- gaseous B(OiPr), name: isopropoxoboron: binary-encounter-Bethe (BEB) theory on Hartree-Fock orbitals with an ωB97M-V threshold (remark: not checked against measurements) total electron ionization cross section at 10 eV 0.191 Å², total electron ionization cross section at 12 eV 0.585 Å², total electron ionization cross section at 15 eV 1.26 Å², total electron ionization cross section at 20 eV 3.31 Å², total electron ionization cross section at 30 eV 6.73 Å², total electron ionization cross section at 50 eV 9.78 Å²